Calculated properties

Within PBEsol, a (112̄0)-oriented ScAlO₃ surface (R3c, No. 161) (10.1 Å film) is found to have an ionisation energy of 6.68 eV.
Within PBEsol, a Va(Al)⁰ center (site 2 of 4) in InGaAl₄N₆ (Cm, No. 8) (36-atom cell, from the pure elements) is found to have an E_f of 9.31 eV.